DFT results

tetragonal indium(III) arsenate in #82 by DFT (PBEsol) → K_0 15 GPa
In4GaP3Sb2 in R3m, -0.8% biaxial strain in the (11-20) plane by SOGGA → volume 27 Å^3/atom